Q: What does r2SCAN+rVV10 give for CsBa6Ti3Ru2O18 (P-3m1, #164)?
A: The net magnetization is 0.00 μ_B/atom.

Task: estimate the HSEsol result for Cs16Ag7In8GaCl48 (Fm-3m, #225).
Answer: net magnetization 0.00 μ_B/atom

Q: What does HSE06 give for Na2LiGe3S6 (P-1)?
A: The net magnetization is 0.00 μ_B/atom.

Task: estimate the r2SCAN result for Zr5AsP3 (Cm, #8).
Answer: net magnetization 0.00 μ_B/atom

Q: What does r2SCAN+rVV10 give for NaLi3Mo6Se6S2 (R3, #146)?
A: The net magnetization is 0.00 μ_B/atom.

Q: What does r2SCAN give for Nb2Mo2C3 (C2/m, #12)?
A: The net magnetization is 0.00 μ_B/atom.

Q: What does r2SCAN give for Ni6Cd2TlSn2 (R-3m, #166)?
A: The net magnetization is 0.00 μ_B/atom.

Q: What does r2SCAN give for Mg2Ti18Al4C15 (C2/m, #12)?
A: The net magnetization is 0.00 μ_B/atom.

Task: estimate the r2SCAN result for CsBaAu3 (Pmmn, #59).
Answer: net magnetization 0.00 μ_B/atom

Q: What does r2SCAN give for Pt4Sn (Cmmm, #65)?
A: The net magnetization is 0.00 μ_B/atom.

Task: estimate the BEEF-vdW result for Y10Pt5Bi (P4/nbm) (remark: the magnetic order is undecided).
Answer: net magnetization 0.05 μ_B/atom

Q: What does r2SCAN give for Ti2NbWC4 (I-4m2, #119)?
A: The net magnetization is 0.00 μ_B/atom.

Q: What does HSE06 give for SrZn2N2 (P-3m1)?
A: The net magnetization is 0.00 μ_B/atom.

Q: What does r2SCAN give for TiTc2 (Cmmm, #65)?
A: The net magnetization is 0.00 μ_B/atom.

Q: What does r2SCAN+rVV10 give for Pt3Se2S4 (P3m1)?
A: The net magnetization is 0.00 μ_B/atom.

Task: estimate the r2SCAN+rVV10 result for Ga2S3 (Cmc21, #36).
Answer: net magnetization 0.00 μ_B/atom

Q: What does r2SCAN give for Sc3Ta2Pb2B8 (Immm)?
A: The net magnetization is 0.00 μ_B/atom.

Q: What does r2SCAN give for Hf2Ti (P-6m2, #187) (remark: the magnetic order is undecided)?
A: The net magnetization is 0.07 μ_B/atom.

Task: estimate the PBEsol result for Lu3RhZn2N (Fd-3m, #227).
Answer: net magnetization 0.00 μ_B/atom

Q: What does r2SCAN+rVV10 give for Ta2MoO8 (Cmcm, #63)?
A: The net magnetization is 0.00 μ_B/atom.

Q: What does r2SCAN+D4 give for YSc3Hf5Ge8Se24 (Cm)?
A: The net magnetization is 0.00 μ_B/atom.

Task: estimate the r2SCAN+rVV10 result for AgAlF6 (R-3, #148).
Answer: net magnetization 0.25 μ_B/atom

Q: What does r2SCANh give for Ca7CuZn8O16 (P1) (remark: the magnetic order is undecided)?
A: The net magnetization is 0.03 μ_B/atom.

Task: estimate the r2SCAN+rVV10 result for BeO (P63/mmc, #194).
Answer: net magnetization 0.00 μ_B/atom

Task: estimate the r2SCAN+rVV10 result for BiAsSe (Pnma, #62).
Answer: net magnetization 0.00 μ_B/atom

Q: What does r2SCAN+rVV10 give for RbY2AgSe4 (Cmcm)?
A: The net magnetization is 0.00 μ_B/atom.

Q: What does r2SCAN give for CaNd6N7 (R-3) (remark: 4f moments left out; the magnetic order is undecided)?
A: The net magnetization is 0.03 μ_B/atom.

Q: What does r2SCAN give for Be4TeO7 (F-43m, #216)?
A: The net magnetization is 0.00 μ_B/atom.

Task: estimate the r2SCAN result for CaAuC4 (Pmma).
Answer: net magnetization 0.00 μ_B/atom

Task: estimate the r2SCAN result for Y3Pt4Al7 (C2/m, #12).
Answer: net magnetization 0.00 μ_B/atom

Task: estimate the r2SCAN result for TaSbO4F2 (C2/m, #12).
Answer: net magnetization 0.00 μ_B/atom

Task: estimate the r2SCAN result for Ca3Pd15Ag2 (Cmmm, #65).
Answer: net magnetization 0.00 μ_B/atom